We ran GGA-PBEsol on randomly distributed substitutional Zr on Mo sites in Mo (No. 229) (6.0 defects per 100 lattice sites) and found that its shortest distance from Zr to the nearest Zr is 2.78 Å, its shortest distance from Zr to the nearest Mo is 2.67 Å and its shortest distance from Mo to the nearest Mo is 2.60 Å. We ran HSE06-D3(BJ)//r²SCAN+rVV10 on the etch step *Ga + *NH2 + HF(g) → *Ga-F + NH3(g) (HF turning NH2 into NH3; once the site has reacted with 1 HF) on GaN(10-10) facet whose top Ga atoms each carry one NH2 and whose top N atoms each carry one H (simulation box with 0.99 nm² in-plane area) (remark: not checked against measurements) and found that its adsorption energy before reaction (negative if bound) is -0.65 eV, its reaction energy (from the separated reactants to the separated products) is -0.33 eV, its reaction energy (from the separated reactants to the separated products, at the best site found) is -0.71 eV and its reaction energy (from the separated reactants to the adsorbed products, before desorption) is -0.62 eV. When a Zn atom (bonded to 4 O; 3.82 Å from the defect) at interstitial H (charge -1; as H on metal; nearest metals Ga at 1.5 Å, Ga at 3.3 Å, Zn at 3.3 Å, Ga at 3.3 Å and Ga at 3.4 Å) in amorphous ternary oxide containing gallium and zinc in a mole ratio of 2 to 1 is calculated with LAK on r²SCAN geometries (remark: such values missed their lab check; a learned potential made the glass; usually not the lowest form at this charge; includes a lasting rearrangement of the glass; the sign means little, as η is near 1), the quadrupole coupling C_Q of ⁶⁷Zn is 9.5 MHz. We ran HISS on interstitial O2 in low-density a-InGaZnO4 (4.75 g/cm³) (remark: a learned potential made the glass; not checked against measurements, and a related check on crystals missed) and found that its standard deviation over sites beside voids of the transition level (0/-2) is 0.17 eV, its standard deviation over sites beside voids of the transition level (0/-1) is 0.27 eV and its standard deviation over sites beside voids of the transition level (-1/-2) is 0.16 eV. We ran r²SCAN+rVV10//rev-vdW-DF2 on the reaction Ni(CH2CHCH2)(Cp)* → Ni(Cp)* + CH2CHCH2* on Al/Ni-terminated NiAl(110) precovered with 5.3 CH3 per nm² (slab area 0.94 × 10⁻¹⁴ cm² per cell) (remark: the same calculation in rev-vdW-DF2 missed its lab check on clean surfaces' barriers; DFT didn't follow the whole path; the clean surface's value is doubtful; it binds differently on the clean surface) and found that its energy of the transition state less that on the clean surface, both relative to the gas is -0.08 eV. When boundary diffusion of Pd in hcp Ru along the (11-22)[1-100] symmetric tilt boundary is calculated with GGA-PBEsol (remark: the same calculation in r2SCAN missed its lab check), the migration barrier of the pair of substitutional Pd and a vacancy on Ru sites (along [1-100]) is 2.23 eV and the migration barrier of the pair of substitutional Pd and a vacancy on Ru sites (along [11-2-3]) is 1.40 eV. When Si2H6 adsorbed on the Si-terminated (110) face of Mo3Si after preadsorption of 3.7 PF3 species per nm² (slab area 1.35 × 10⁻¹⁴ cm² per cell) is calculated with rev-vdW-DF2 (remark: the layer rearranges into a higher form than its reference, and a lower one may exist), the shortest bond from adsorbate Si to surface Mo is 2.63 Å, the shortest bond from adsorbate Si to surface Si is 2.73 Å, the shortest bond from adsorbate H to surface Mo is 1.81 Å, the longest Si-H bond length within the adsorbate is 1.72 Å and the Si-Si bond length within the adsorbate is 2.37 Å. When N2H4/hexagonal La2O3(0001) (clean) (undissociated, 0.83 molecules/nm²) is calculated with r²SCAN+rVV10 in VASP, the adsorption energy (negative if bound) is -0.86 eV. We ran PBE0-D3(BJ) on gaseous CH3CH2NH2 and found that its dipole moment is 1.29 D, its HOMO energy is -6.87 eV, its calculated HOMO-LUMO gap is 6.68 eV, its zero-point energy is 243.9 kJ/mol and its standard entropy at 298 K is 272 J/(mol K). We ran ωB97X-D3(BJ) on gaseous Mg(iPr)2 (name: diisopropylmagnesium) and found that its Hirshfeld charge on the Mg atom is 0.64 e and its Hirshfeld charge on each isopropyl ligand is -0.32 e. When Al migration by the vacancy mechanism in HfC (Fm-3m) (on Hf's site, paired with a vacancy of Hf, rich limits set by the pure elements or spontaneous vacancies, ignoring other compounds) is calculated with RPBE on r²SCAN geometries (remark: the same calculation in r2SCAN missed its lab check; a lower path may be missing; diffusion in real samples may be far faster), the activation energy of diffusion with equilibrium vacancies (Hf-rich) is 10.89 eV and the activation energy of diffusion with equilibrium vacancies (C-rich) is 9.77 eV. We ran r²SCAN molecular dynamics on the recoil ejection of F from the surface of (-111) surface of monoclinic HfO2, hydroxylated with 2.3 terminal and 2.3 bridging OH groups per nm², after addition of 0.8 HF per nm² (F atom 0.16 Å below the topmost atom, with 1 F-Hf bond to the surface, recoil along the outward surface normal, 1.31 nm² cell, 0 K) (remark: not checked against measurements; it probably comes clear as an ion, and the cost of making it neutral is counted; from the kinematics of one elastic head-on hit from behind, so not a sputtering threshold) and found that its minimum He ion energy to give the threshold recoil is 13.6 eV, its minimum Ne ion energy to give the threshold recoil is 7.85 eV, its minimum Ar ion energy to give the threshold recoil is 8.97 eV, its minimum Kr ion energy to give the threshold recoil is 13.0 eV, its minimum Xe ion energy to give the threshold recoil is 17.7 eV and its minimum electron energy to give the threshold recoil is 63.9 keV. We ran r2SCAN meta-GGA on Cu in solid solution in Au (No. 225) (remark: this method missed its lab check on differences between solutes) and found that its equilibrium activation energy of diffusion by vacancies, from its most stable site is 0.93 eV. We ran PBEsol on rescaled r²SCAN geometries on P trapped at a vacancy of Mo in MoSi2 (I4/mmm) (remark: not checked against measurements) and found that its log10 of the vacancies per host atom needed to trap half of the P (100 °C) is -55.1, its log10 of the vacancies per host atom needed to trap half of the P (400 °C) is -31.0 and its log10 of the vacancies per host atom needed to trap half of the P (800 °C) is -19.8. We ran r²SCAN+rVV10 on SiH2(NEt2)2 adsorbed on Ge(100)-(2×1), with one OH and one H on each dimer, and every OH on the same side of the row (undissociated, 0.39 molecules/nm²) (remark: not checked against measurements; at best metastable, as a reacted form is lower in r2SCAN+rVV10) and found that its adsorption energy (negative if bound) is -0.85 eV. When the transition state of the gas-phase ligand exchange TaH3Cp2 + AlH3 → TaH4Cp + AlH2Cp (2-step reaction in the singlet state, step 1) is calculated with ωB97X-D3(BJ), the Al-C distance (bond that the reaction forms) is 2.58 Å and the Al-C Mayer bond order (bond that the reaction forms) is 0.35. When SiCl(CH3)3 + CH3SH → Si(CH3)3(SCH3) + HCl (gas-phase protonolysis) is calculated with transition-state theory with Eckart tunneling on r²SCAN-D4//ωB97X-D3(BJ) (remark: the same calculation in ωB97M-V missed its lab check on rates), the log10 of the rate constant in cm³ molecule⁻¹ s⁻¹ (100 °C, high-pressure limit) is -33.3, the log10 of the rate constant in cm³ molecule⁻¹ s⁻¹ (200 °C, high-pressure limit) is -29.3, the log10 of the rate constant in cm³ molecule⁻¹ s⁻¹ (300 °C, high-pressure limit) is -26.7 and the log10 of the rate constant in cm³ molecule⁻¹ s⁻¹ (400 °C, high-pressure limit) is -24.9. When CH3OH* → CH3O* + H* on Rh(111) with 1.3 hfac ligands per nm² preadsorbed (1.57 nm² cell, hfac: hexafluoroacetylacetonate) is calculated with RPBE//rev-vdW-DF2 (remark: the barrier may be too high, as the path starts above the reactants' lowest state; any barrier to entering the layer is left out), the energy of the transition state relative to the gas-phase reactant is 0.99 eV. We ran r2SCAN meta-GGA on interstitial hydrogen in amorphous indium tin zinc oxide (In:Sn:Zn = 4:1:1) (sample #2 (150 atoms), Fermi level at the CBM, relative to ½H2) (remark: a learned potential made the glass; the activation energy is too high, to judge by measurements on In-Ga-Zn oxides) and found that its lowest formation energy plus long-range migration barrier (charge +1) is -0.52 eV. We ran r²SCAN + one-dimensional multiphonon theory with HSE06 coupling on a substitutional Zn impurity paired with the Na interstitial in diamond cubic Si (total spin moment of 1 μB in the 0 charge state and 0 μB in the -1 charge state) (remark: less sure for a partly filled level; depends on the cell's size; from an extrapolated curve; other routes probably dominate; such values missed their lab check badly, and real capture can be far faster) and found that its direct multiphonon capture cross-section at 300 K (electron capture at charge 0) is 2.8e-23 cm². When Ga incorporated on the Zr sublattice in monoclinic ZrO2 (charge 0, spin 1/2, about C1 symmetry, nucleus: Zr with 7 O at 2.03 to 2.28 Å, 2.28 Å from the atom with the most spin) is calculated with r²SCAN on HSE06 geometries (remark: a lower, rearranged state exists), the net spin on the atom (in its Voronoi cell) is -0.012 electrons. We ran G0W0@ωB97X-D3(BJ)//ωB97X-D3(BJ) on gaseous MgI(OH) (name: hydroxoiodomagnesium) (remark: not checked against measurements) and found that its binding energy of occupied level 2 (counted from the highest, with levels of like energy grouped) is 11.1 eV, its binding energy of occupied level 3 (counted from the highest, with levels of like energy grouped) is 11.3 eV, its binding energy of occupied level 4 (counted from the highest, with levels of like energy grouped) is 16.5 eV, its binding energy of occupied level 5 (counted from the highest, with levels of like energy grouped) is 20.6 eV and its binding energy of occupied level 6 (counted from the highest, with levels of like energy grouped) is 29.6 eV. We ran PBEsol on HSE06 geometries on the H interstitial paired with the H interstitial in ZrSiO4 (No. 141) (charge -1, spin 1/2, about C1 symmetry, nucleus: Zr with 8 O at 2.15 to 2.30 Å and 2 H at 2.29 to 2.46 Å, 3.63 Å from the atom with the most spin) (remark: this charge is never the stable one) and found that its net spin on the atom (in its Voronoi cell) is 0.174 electrons. We ran GGA-PBEsol on Pca2₁ ZrO2 with 6.25% In on cation sites, compensated by vacancies on 1.56% of O sites ((001) film with εxx = εyy = 0% in the film plane, one Zr30In2O63 SQS supercell, homogeneous reversal, former spacer layers carrying the polarization afterwards and former polar layers acting as spacers) (remark: the same calculation in r2SCAN+rVV10 missed its lab check; real films switch at far lower fields) and found that its intrinsic coercive field from the path's steepest slope (forward) is 7.9 MV/cm and its intrinsic coercive field from the path's steepest slope (backward) is 7.5 MV/cm.